{"compound": "orthorhombic Zr3AlN(001) on tetragonal Si3Ge(210) [diamond structure (310)]", "method": "r2SCAN+rVV10 with HSE06 band edges", "remark": "this method failed a lab check: a barrier's change between two metals on one substrate", "electron injection barrier [eV]": 0.419, "hole injection barrier [eV]": 0.406}
{"compound": "cubic Ta(110) on cubic Ca3PN(110)", "method": "r2SCAN+rVV10 with HSE06 band edges", "remark": "this method failed a lab check: a barrier's change between two metals on one substrate", "electron injection barrier [eV]": 0.233, "hole injection barrier [eV]": 1.39}
{"compound": "Fm-3m NbN(100) on Fd-3m ZnFe2O4(100)", "method": "r2SCAN+rVV10 with HSE06 band edges", "remark": "this method failed a lab check: a barrier's change between two metals on one substrate", "electron injection barrier [eV]": 0.982, "hole injection barrier [eV]": 1.91}
{"compound": "cubic Al(100) on tetragonal K2MgH4(001)", "method": "r2SCAN+rVV10 with HSE06 band edges", "remark": "this method failed a lab check: a barrier's change between two metals on one substrate", "electron injection barrier [eV]": 3.84, "hole injection barrier [eV]": 0.761}
{"compound": "orthorhombic V2B3(111) on trigonal SnSe2(0001)", "method": "r2SCAN+rVV10 with HSE06 band edges", "remark": "this method failed a lab check: a barrier's change between two metals on one substrate", "electron injection barrier [eV]": 0.168, "hole injection barrier [eV]": 1.10}
{"compound": "cubic CoS2(100) on orthorhombic Na3AgO2(001)", "method": "r2SCAN+rVV10 with HSE06 band edges", "remark": "this method failed a lab check: a barrier's change between two metals on one substrate", "electron injection barrier [eV]": 1.94, "hole injection barrier [eV]": 0.354}
{"compound": "In/InAs(001)", "method": "r2SCAN with HSE06 band edges", "remark": "this method failed a lab check: a barrier's change between two contacts on one III–V crystal; this method failed a lab check: a barrier's change between two nitrides or other such compounds on Si or Ge", "electron injection barrier [eV]": -0.283, "hole injection barrier [eV]": 0.532}
{"compound": "hexagonal YB2(11-20) on cubic GaN(110)", "method": "r2SCAN+rVV10 with HSE06 band edges", "remark": "this method failed a lab check: a barrier's change between two metals on one substrate", "electron injection barrier [eV]": 0.490, "hole injection barrier [eV]": 2.51}
{"compound": "tetragonal MoO2(001) on tetragonal SnO2(100), fit 3", "method": "r2SCAN+rVV10 with HSE06 band edges", "remark": "this method failed a lab check: a barrier's change between two metals on one substrate", "electron injection barrier [eV]": -0.480, "hole injection barrier [eV]": 3.33}
{"compound": "cubic Co2FeGa(100) on tetragonal BaTiO3(100), fit 2", "method": "r2SCAN+rVV10 with HSE06 band edges", "remark": "this method failed a lab check: a barrier's change between two metals on one substrate", "electron injection barrier [eV]": 0.420, "hole injection barrier [eV]": 2.86}
{"compound": "cubic VRh3(110) on cubic LaAlO3(110)", "method": "r2SCAN+rVV10 with HSE06 band edges", "remark": "this method failed a lab check: a barrier's change between two metals on one substrate", "electron injection barrier [eV]": 1.31, "hole injection barrier [eV]": 3.56}
{"compound": "hexagonal Ti2AlN(0001) on cubic SnF3(111)", "method": "r2SCAN+rVV10 with HSE06 band edges", "remark": "this method failed a lab check: a barrier's change between two metals on one substrate", "electron injection barrier [eV]": 2.11, "hole injection barrier [eV]": 1.86}
{"compound": "I4/mcm W5Si3(110) on P42/mnm TiO2(100)", "method": "r2SCAN+rVV10 with HSE06 band edges", "remark": "this method failed a lab check: a barrier's change between two metals on one substrate", "electron injection barrier [eV]": 0.452, "hole injection barrier [eV]": 2.92}
{"compound": "Ti5Si3/Ge(001)", "method": "r2SCAN with HSE06 band edges", "electron injection barrier [eV]": 0.549, "hole injection barrier [eV]": 0.104}
{"compound": "ZrO2(101) (tetragonal zirconia structure)–Au(001) interface", "method": "r2SCAN+rVV10 with HSE06 band edges", "electron injection barrier [eV]": 1.98, "experimental value": "Au on ZrO2: Schottky barrier for electrons 3.5 eV (ALD film on (100) Si, internal photoemission)"}
{"compound": "tetragonal WB(001) on rhombohedral MoS2(0001)", "method": "r2SCAN+rVV10 with HSE06 band edges", "remark": "this method failed a lab check: a barrier's change between two metals on one substrate", "electron injection barrier [eV]": 0.375, "hole injection barrier [eV]": 1.04}
{"compound": "PbWO4(101) (scheelite type)–Mo(110) interface", "method": "r2SCAN+rVV10 with HSE06 band edges", "electron injection barrier [eV]": 1.63}
{"compound": "cubic Nb(110) on cubic ZrO2(111)", "method": "r2SCAN+rVV10 with HSE06 band edges", "remark": "this method failed a lab check: a barrier's change between two metals on one substrate", "electron injection barrier [eV]": 1.20, "hole injection barrier [eV]": 3.79}
{"compound": "Ba/AlAs(110)", "method": "r2SCAN with HSE06 band edges", "remark": "this method failed a lab check: a barrier's change between two contacts on one III–V crystal; this method failed a lab check: a barrier's change between two nitrides or other such compounds on Si or Ge", "electron injection barrier [eV]": 0.638, "hole injection barrier [eV]": 1.35}
{"compound": "Nb/BeTe(001)", "method": "r2SCAN with HSE06 band edges", "remark": "this method failed a lab check: a barrier's change between two contacts on one III–V crystal; this method failed a lab check: a barrier's change between two nitrides or other such compounds on Si or Ge", "electron injection barrier [eV]": 1.90, "hole injection barrier [eV]": 0.505}
{"compound": "Y3Si5/InGaAs2(110)", "method": "r2SCAN with HSE06 band edges", "remark": "this method failed a lab check: a barrier's change between two contacts on one III–V crystal; this method failed a lab check: a barrier's change between two nitrides or other such compounds on Si or Ge", "electron injection barrier [eV]": 0.0647, "hole injection barrier [eV]": 0.454}
{"compound": "monolayer TiS3 contacted by 1T-TaSe2", "method": "r2SCAN+rVV10 with HSE06 band edges", "remark": "this method failed a lab check: a barrier's change between two contacts, against spectra", "electron injection barrier [eV]": 0.428, "hole injection barrier [eV]": 0.687}
{"compound": "hexagonal TaS2(0001) on cubic LiI(110), fit 3", "method": "r2SCAN+rVV10 with HSE06 band edges", "remark": "this method failed a lab check: a barrier's change between two metals on one substrate", "electron injection barrier [eV]": 4.61, "hole injection barrier [eV]": 0.349}
{"compound": "hexagonal Er(10-10) on orthorhombic LaAsTe(001)", "method": "r2SCAN+rVV10 with HSE06 band edges", "remark": "this method failed a lab check: a barrier's change between two metals on one substrate; 4f levels left out", "electron injection barrier [eV]": -0.128, "hole injection barrier [eV]": 0.583}